Calculated properties

compound & theory & remark & calculated lower sheet's gap [eV] & calculated upper sheet's gap [eV] \\
\hline
WSSe on BiTeI & HSE06 with r2SCAN's spin-orbit shift & - & 1.17 & 1.90 \\
bilayer with WTe$_{2}$ on top of BiITe & HSE06 with r2SCAN's spin-orbit shift & unreliable, as it has next to no gap & 1.17 & 1.14 \\
bilayer with LaOBr on top of MoSi$_{2}$N$_{4}$ & HSE06 with r2SCAN's spin-orbit shift & - & 2.40 & 5.54 \\
bilayer with In2Se3-up on top of MgPSe$_{3}$ & HSE06 with r2SCAN's spin-orbit shift & - & 3.04 & 1.50 \\
SnSe2 on ZrS2 & HSE06 with r2SCAN's spin-orbit shift & - & 1.98 & 1.45 \\
ZrSe2 on Mo0.5W0.5Se2 & HSE06 with r2SCAN's spin-orbit shift & - & 1.76 & 1.08 \\
MgAl2S4 on MoSTe & HSE06 with r2SCAN's spin-orbit shift & - & 1.49 & 3.02 \\
bilayer with Mo$_{x}$W$_{1-x}$Te$_{2}$ (x = 0.25) on top of PtSTe & HSE06 with r2SCAN's spin-orbit shift & - & 1.23 & 1.22 \\
bilayer with MoSTe on top of Mo$_{x}$W$_{1-x}$Se$_{2}$ (x = 0.75) & HSE06 with r2SCAN's spin-orbit shift & - & 1.78 & 1.49 \\
bilayer with Mo$_{x}$W$_{1-x}$Se$_{2}$ (x = 0.5) on top of MoSSe & HSE06 with r2SCAN's spin-orbit shift & - & 1.94 & 1.76 \\
bilayer with PtSe$_{2}$ on top of SnS & HSE06 with r2SCAN's spin-orbit shift & - & 2.13 & 1.74 \\
bilayer with BiOCl on top of Mo$_{x}$W$_{1-x}$S$_{2}$ (x = 0.5) & HSE06 with r2SCAN's spin-orbit shift & - & 2.05 & 3.51 \\
bilayer with GeS on top of BiOI & HSE06 with r2SCAN's spin-orbit shift & - & 2.01 & 2.38 \\
bilayer with WSeS on top of Bi$_{2}$Se$_{3}$ & HSE06 with r2SCAN's spin-orbit shift & - & 0.915 & 1.90 \\
WTe2 on Mo0.25W0.75S2 & HSE06 with r2SCAN's spin-orbit shift & - & 2.05 & 1.14 \\
bilayer with ZrSe$_{3}$ on top of ZrNCl & HSE06 with r2SCAN's spin-orbit shift & - & 2.88 & 1.22 \\